Compound  Space group  Functional  Remark  Result  experimental value
PbTi₂SnO₆  P4/mmm  GGA-PBE  doubtful: it includes the strain energy of another functional's geometry  ΔHf -2.33 eV/atom  -
ZnSn₅Se₆  Cmm2  rVV10  doubtful: it includes the strain energy of another functional's geometry  ΔHf -0.28 eV/atom  -
LaMn₄Bi₁₂  Im3̄  GGA-PBE  -  unit cell dimension a 9.988 angstrom  -
rutile-type zinc fluoride  -  HSE  -  calculated band gap 5.92 eV  band gap = 7.0 eV